Computed values

Compound; Symmetry; System; Method; Remark; Result
trigonal Ir2BaO6; P-31m; -; mBEEF; -; ΔE_f -1.4 eV atom⁻¹
orthorhombic Ga2In2AsSb3; Pmm2; +2% (100) biaxial strain, out-of-plane dimension fixed; SevenNet-0 (machine-learned potential); without LO-TO splitting; highest-frequency Γ mode without LO–TO splitting 190 1/cm
Ti2VC2Si; P-6m2; -; r2SCAN; -; "basal-plane resistivity due to electron-phonon scattering at 300 K 38.05 μΩ-cm; 300 K lattice-scattering resistivity along c 48.73 μΩ-cm; λ_ep 0.441; electron mean free path at 300 K 4.641 nm"
monoclinic YSbV2O8; P2; -; r2SCAN; -; electron band mass 2.64 m_e
monoclinic Ga4InAlP2Sb4; Cm; -; r2SCAN+SOC; doubtful: it includes the strain energy of another functional's geometry; mixing energy relative to InGa2PSb2 and AlGa2PSb2 in the P3m1 structure 0.817 meV/atom
rhombohedral Hg2Cd3SeTe4; R3m; -0.8% biaxial strain parallel to (10-10); PBEsol; without LO-TO splitting; highest-frequency Γ mode without LO–TO splitting 165 1/cm
monoclinic Mg4Se3Te; Cm; +0.5% [010] uniaxial strain; LMBJ; -; theoretical bandgap energy 3.2 eV
tetragonal MgCsRbBrCl3; I4mm; +1% biaxial strain parallel to (001); HSE06; -; minimum optical phonon frequency ω_min at the Γ point (imaginary modes negative) 45.41 1/cm
rhombohedral Ga4InP3As2; R3m; +0.5% [11-20] uniaxial strain; MGGAC; -; theoretical E_g^dir 1.821 eV
tetragonal SnHf2Sb3; P-4m2; -; mBEEF; -; ΔE_f -0.4 eV atom⁻¹
LuTi2Co3; P4/mmm; -; MACE-MPA-0 (machine-learned potential); -; mean atomic volume 15 Å³/atom
tetragonal Li2Rb2SSe; P4mm; -; HSE06; -; theoretical bandgap energy 3.7 eV
rhombohedral GaZn2Ag; R3m; applied [1-100]–[11-20] shear of +3.38%; PBEsol; -; minimum optical phonon frequency ω_min at the Γ point (imaginary modes negative) 53.42 1/cm
tetragonal AcCsF4; P4/mmm; -; PBEsol+SOC; -; electron band mass 0.51 m_e
ZrTiTa4Mo6; C2/m; at 5 GPa; r2SCAN; -; mean atomic volume 16 Å³/atom
hexagonal ZnPtSr; P6_3/mmc; -; PBEsol; -; ΔE_f -0.6 eV atom⁻¹